Within MVS, Mg₂SnO₄ (C2/m) (+1.5% [100] uniaxial strain, lateral dimensions fixed) is found to have a calculated band gap of 3.42 eV.